First-principles data

Compound & Symmetry & Theory & Volume per atom [A^3/atom] \\
\hline
Al2TaNbS8 & C2 & GGA-PBEsol & 25 \\